DFT results

compound & symmetry & functional & result \\
\hline
intermetallic ReIr$_2$ & Cmcm, no. 63 & DFT-r2SCAN & V/N 14.2 Å3/atom \\
intermetallic Ca$_2$Rh$_5$Sn$_4$ & Fmmm, no. 69 & DFT-r2SCAN & reflectivity at 450 nm 45 %; reflectivity at 550 nm 51 %; reflectivity at 633 nm 55 %; reflectivity at 650 nm 57 % \\
YMgPd5As2 & P4/mmm & DFT-r2SCAN & density of states at the Fermi energy 0.26 per eV per atom \\
intermetallic CaPt$_6$Ga$_4$ & P$\bar{6}$m2, no. 187 & DFT-r2SCAN & C$_{11}$ 242 GPa; C$_{12}$ 143 GPa; C$_{13}$ 138 GPa; C$_{33}$ 218 GPa; C$_{44}$ 57.5 GPa \\
Y$_3$Mg$_3$PtCuGa & P$\bar{6}$, no. 174 & DFT-r2SCAN & density of states at the Fermi energy including spin-orbit interaction 0.71 per eV per atom \\
K6Cu2O5 & C2/m & r2SCAN shifted to the HSE06 gap & static refractive index n(0) 1.75; optical permittivity ε$_{opt}$ 3.06; refractive index at 589 nm 1.82; Δn (long-wavelength limit) 0.276; refractive-index anisotropy at 589 nm 0.392; Abbe value 10 \\
AlMnCa2Se5 & No. 36 & DFT-r2SCAN & average atomic basin volume of calcium from Bader analysis 14.3 Å^3; average atomic basin volume of manganese from Bader analysis 11.9 Å^3; average atomic basin volume of aluminum from Bader analysis 6.0 Å^3; average atomic basin volume of selenium from Bader analysis 33.7 Å^3 \\
LaPt2Al2 & I4/mmm & DFT-r2SCAN & resistivity–mean free path product along the worst axis 21.0 ×10⁻¹⁶ Ω m² \\
Gd$_3$CI$_3$ & P2$_1$/m, no. 11 & r2SCAN+rVV10 & principal EFG component V$_{zz}$ at the C site 0.44 ×10²¹ V/m²; quadrupole asymmetry parameter for carbon 0.91 \\
intermetallic Ba$_6$RhPd$_2$Ag & R3, no. 146 & DFT-r2SCAN & G-modulus 8.7 GPa; Young's modulus (Y) 22.6 GPa; ν 0.30; theoretical density 5.23 g cm⁻³; bulk modulus 19.2 GPa; universal elastic anisotropy (A$_U$) 0.38 \\
Na$_2$PdP$_2$O$_7$ & C2/c, no. 15 & DFT-r2SCAN & principal EFG component V$_{zz}$ at the Na site -1.01 ×10²¹ V/m²; quadrupole asymmetry parameter for sodium 0.94; magnitude of C$_Q$(Na) 2.54 MHz; highest zero-field quadrupole resonance frequency of the Na nuclei 1.45 MHz; principal EFG component V$_{zz}$ at the P site 5.11 ×10²¹ V/m²; quadrupole asymmetry parameter for phosphorus 0.64 \\
CsCoPuSe3 & Cmcm & r2SCAN+rVV10 & magnitude of C$_Q$(Co) 15.5 MHz; highest zero-field quadrupole resonance frequency of the Co nuclei 3.10 MHz \\
palladium silicide Pd$_{13}$Si$_2$ & P$\bar{1}$, no. 2 & DFT-r2SCAN & principal EFG component V$_{zz}$ at the Si site -1.74 ×10²¹ V/m²; quadrupole asymmetry parameter for silicon 0.55 \\
ScZrAs2 & P4/mmm & DFT-r2SCAN & orbital-resolved DOS at E$_F$ for Sc 3d (eV⁻¹ per Sc atom) 0.45; orbital-resolved DOS at E$_F$ for Zr 4d (eV⁻¹ per Zr atom) 0.73; orbital-resolved DOS at E$_F$ for As 4s (eV⁻¹ per As atom) 0.005; orbital-resolved DOS at E$_F$ for As 4p (eV⁻¹ per As atom) 0.097 \\
intermetallic CaCu$_3$Al$_2$ & Cmmm, no. 65 & DFT-r2SCAN & C$_{11}$ 169 GPa; C$_{12}$ 54.2 GPa; C$_{13}$ 51.7 GPa; C$_{22}$ 139 GPa; C$_{23}$ 70.9 GPa; C$_{33}$ 193 GPa \\
quadruple perovskite CaCu3Mn4O12 & Im-3 & r2SCAN+U & E$_{form}$ -1.73 eV atom⁻¹ \\